4H-silicon carbide, In on the C site, polytype 4H, C h-site, defect charge +2, spin 2S = 3
functional: HSE06 (partly with r²SCAN force constants) + T-matrix
remark: not checked against measurements; the defect's scattering is probably a little low; a charged defect's resonance can depend on the cell's size; leaves out scattering by the defect's spin or reorientation; from a small supercell, whose images affect the defect strongly
lowest resonant phonon-scattering frequency (sharp or broad, from the scattering phase shifts): 2.9 THz

wurtzite beryllium oxide, As on the O site, neutral charge state with 1 unpaired electron
functional: HSE06 (partly with r²SCAN force constants) + T-matrix
remark: not checked against measurements; leaves out scattering by the defect's spin or reorientation; from a small supercell, whose images affect the defect strongly
lowest resonant phonon-scattering frequency (sharp or broad, from the scattering phase shifts): 4.3 THz

wurtzite zinc oxide, Sr on the Zn site, charge-neutral
functional: PBEsol (partly with r²SCAN force constants) + T-matrix
remark: not checked against measurements
lowest resonant phonon-scattering frequency (sharp or broad, from the scattering phase shifts): 1.8 THz

β-silicon nitride (No. 176), P on the Si site, q = -3, off-site relaxation to a geometry resembling P_i + neighboring vacancy
functional: HSE06 (partly with r²SCAN force constants) + T-matrix
remark: not checked against measurements; the defect's scattering is probably a little low; a charged defect's resonance can depend on the cell's size; this method makes the pure crystal's conductivity far too high
lowest resonant phonon-scattering frequency (sharp or broad, from the scattering phase shifts): 4.7 THz

diamond cubic silicon (No. 227), Sc on a lattice site, in the q = -1 charge state
functional: r²SCAN + T-matrix
remark: not checked against measurements; its structure depends on the supercell's size
lowest resonant phonon-scattering frequency (sharp or broad, from the scattering phase shifts): 2.3 THz

w-indium nitride, C on the N site, neutral charge state with 1 unpaired electron
functional: HSE06 (partly with r²SCAN force constants) + T-matrix
remark: not checked against measurements; leaves out scattering by the defect's spin or reorientation; rough, as its electronic state depends on the k-points
lowest resonant phonon-scattering frequency (sharp or broad, from the scattering phase shifts): 5.7 THz

monoclinic HfO2 (P21/c), As on O's site, threefold O site, charge -1, As relaxed off the site
functional: PBEsol (partly with r²SCAN force constants) + T-matrix
remark: not checked against measurements; the defect's scattering is probably a little low; a charged defect's resonance can depend on the cell's size; the host's anharmonic force constants fit less well than usual
lowest resonant phonon-scattering frequency (sharp or broad, from the scattering phase shifts): 2.2 THz

diamond-cubic germanium, interstitial Cr, net charge: +1, number of unpaired electrons: 5
functional: r²SCAN + T-matrix
remark: not checked against measurements; leaves out scattering by the defect's spin or reorientation
lowest resonant phonon-scattering frequency (sharp or broad, from the scattering phase shifts): 1.8 THz